Computed values

Q: What does r2SCAN+rVV10 shifted to the HSE06 gap give for In2AlAsSe3 (Cm)?
A: The n_b(589 nm) is 2.88, the refractive index along the a axis at 589 nm is 2.97 and the refractive index n for 589 nm light polarised normal to (001) is 3.16.

Task: estimate the r2SCAN+rVV10 result for CsRbBi (R3m).
Answer: Bi 6p electron count per atom (filled states) 4.3 and barycentre of the filled part of the Bi 6p band referenced to the valence band edge E_v -0.95 eV

Task: estimate the r2SCAN meta-GGA result for La4Al2O9 (P21/c).
Answer: average QTAIM atomic volume of La 19.2 Å³, average QTAIM atomic volume of Al 3.6 Å³ and average QTAIM atomic volume of O 17.0 Å³

Q: What does r2SCAN meta-GGA give for Ac2 Cs3 O6 Pr1 (C2/m)?
A: The b-axis electron effective mass is 0.49 m_e, the electron effective mass at 3° from the a axis is 0.50 m_e and the electron mass 3° off the ab-plane normal is 0.67 m_e.

Q: What does r2SCAN meta-GGA give for LiIn (Fd-3m)?
A: The real permittivity ε′ at 633 nm is 13 and the imaginary part of the dielectric constant at a wavelength of 633 nm is 32.

Q: What does r2SCAN+rVV10 give for S1 Sb2 (P-3m1)?
A: The mean Bader charge on antimony atoms is 0.43 e and the mean Bader charge on sulfur atoms is -0.86 e.

Q: What does r2SCAN meta-GGA give for YRuP (P-62m)?
A: The shear modulus is 85.2 GPa, the Young's modulus E is 216 GPa, the Poisson ratio is 0.27, the ρ is 7.20 g/cm3, the K is 154 GPa and the universal elastic anisotropy index is 0.07.

Task: estimate the r2SCAN meta-GGA result for PdCu4Zn15 (P4/mmm).
Answer: 4d-projected local density of states at the Fermi level per eV per palladium atom 0.11, 3d-projected local density of states at the Fermi level per eV per copper atom 0.046 and 3d-projected local density of states at the Fermi level per eV per zinc atom 0.005